DFT results

According to DFT-PBEsol, O4SiZr (space group P2) has a mean nearest-neighbour (NN) distance of zirconium for a coordination number of 4 of 1.967 Å. According to DFT-PBEsol, HfO4Zr (space group I41/a) (remark: doubtful) has a mean nearest-neighbour (NN) distance of zirconium for a coordination number of 4 of 2.078 Å.